Computed values

Compound  Case  Theory  Remark  Segregation energy relative to a substitutional site in bulk Mo (negative = favorable segregation) [eV]
germanium solute at the Σ3[11̄0](111) symmetrical tilt grain boundary in body-centered cubic molybdenum  substituting for Mo 1.9 Å from the boundary plane, one solute atom per 0.69 nm²  r2SCAN  this method missed its lab check  -0.30
Sn at the coincidence interface of Mo(110) with N-terminated wurtzite AlN(000-1)  substituting on the most open Mo site, one solute atom per 0.84 nm², matched at 6:5 surface cells, rotated by 19.5°, AlN strained by 1.4% and -0.6%  r2SCAN  not checked against measurements; an idealized interface, with no sites tried inside the AlN  0.07
palladium at the coincidence-lattice interface of molybdenum (110) with the titanium-terminated (111) face of TiN  substituting on the most compressed Mo site, one solute atom per 0.98 nm², matched at 14:13 surface cells, rotated by 0.8°, TiN strained by 0.2% and -2.7%  r2SCAN  not checked against measurements; an idealized interface, with no sites tried inside the TiN  0.04
interfacial Pd in Mo(110)/bcc Ta(110) matched in a coincidence cell  substituting on the most compressed Mo site, one solute atom per 0.63 nm², matched at 9:8 surface cells, rotated by 19.5°, Ta strained by 1.1% and 1.1%  r2SCAN  not checked against measurements; an idealized interface, with no sites tried inside the Ta; an atom of the conductor has entered the other material  0.25